Computed values

| Compound | Space group | System | Method | Remark | Result |
|---|---|---|---|---|---|
| Y4GeS3 | I4/mmm | (100) surface | r2SCAN meta-GGA | on (100), N next to Y, H to Ge and Y | barrier to splitting adsorbed NH3 in r2SCAN 1.11 eV; barrier to splitting gaseous NH3 in r2SCAN 0.21 eV; energy of NH3's fragments side by side in r2SCAN -0.27 eV; transition-state energy for splitting NH3 in r2SCAN 0.207 eV |
| titanium carbide Ti4C3 | Cmmm | (201) surface | r2SCAN meta-GGA | on (201), next to Ti | barrier to splitting adsorbed NH3 in r2SCAN 0.72 eV; energy of NH3's fragments side by side in r2SCAN -1.97 eV; transition-state energy for splitting NH3 in r2SCAN -0.255 eV |
| Ta2CN | P4/mmm | (001) surface | r2SCAN meta-GGA | on the TaN side of (001), N next to Ta, H to N and Ta | barrier to splitting adsorbed NH3 in r2SCAN 1.04 eV; transition-state energy for splitting NH3 in r2SCAN -0.028 eV |
| titanium tin oxide Ti3SnO | Cmcm | (130) surface | r2SCAN meta-GGA | on (130), next to Ti | barrier to splitting adsorbed NH3 in r2SCAN 0.67 eV; energy of NH3's fragments side by side in r2SCAN -1.81 eV; transition-state energy for splitting NH3 in r2SCAN -0.412 eV |
| cobalt manganese germanide Co2MnGe | Fm-3m | (110) surface | r2SCAN meta-GGA | on (110), N next to Co and Mn, H to Co | barrier to splitting adsorbed NH3 in r2SCAN 0.90 eV; barrier to splitting gaseous NH3 in r2SCAN 0.13 eV; transition-state energy for splitting NH3 in r2SCAN 0.133 eV |
| Hf2MoTl | P4/mmm | (001) surface | r2SCAN meta-GGA | on the Hf side of (001), next to Hf | barrier to splitting adsorbed NH3 in r2SCAN 0.75 eV; transition-state energy for splitting NH3 in r2SCAN -0.265 eV |
| HfNi6Si4 | R-3m | (02-21) surface | r2SCAN meta-GGA | on (02−21), N next to Hf, H to Hf and Ni | barrier to splitting adsorbed NH3 in r2SCAN 0.83 eV; transition-state energy for splitting NH3 in r2SCAN -0.667 eV; energy of NH3's fragments side by side in r2SCAN -1.44 eV |
| intermetallic BaCu2Ga3 | Cmcm | (110) surface | r2SCAN meta-GGA | on the Ba side of (110), N next to Ba, H to Ba and Cu | barrier to splitting adsorbed NH3 in r2SCAN 1.00 eV; barrier to splitting gaseous NH3 in r2SCAN 0.35 eV; transition-state energy for splitting NH3 in r2SCAN 0.349 eV |
| magnesium zirconium nitride MgZr4N5 | I4/m | (001) surface | r2SCAN meta-GGA | on (001), N next to Zr, H to N and Zr | barrier to splitting adsorbed NH3 in r2SCAN 0.69 eV; transition-state energy for splitting NH3 in r2SCAN -0.048 eV |
| intermetallic Zr6ZnIn5 | Cmmm | (010) surface | r2SCAN meta-GGA | on (010), next to Zr | barrier to splitting adsorbed NH3 in r2SCAN 1.24 eV; barrier to splitting gaseous NH3 in r2SCAN 0.03 eV; energy of NH3's fragments side by side in r2SCAN -1.32 eV; transition-state energy for splitting NH3 in r2SCAN 0.026 eV |
| Mn2FeSi | F-43m | (110) surface | r2SCAN meta-GGA | on (110), N next to Fe and Mn, H to Fe | barrier to splitting adsorbed NH3 in r2SCAN 1.02 eV; barrier to splitting gaseous NH3 in r2SCAN 0.15 eV; transition-state energy for splitting NH3 in r2SCAN 0.151 eV |
| thallium dysprosium sulfide TlDy6S4 | C2/m | (131) surface | r2SCAN meta-GGA | on (131), next to Dy | barrier to splitting adsorbed NH3 in r2SCAN 0.82 eV; transition-state energy for splitting NH3 in r2SCAN -0.148 eV; energy of NH3's fragments side by side in r2SCAN -2.53 eV |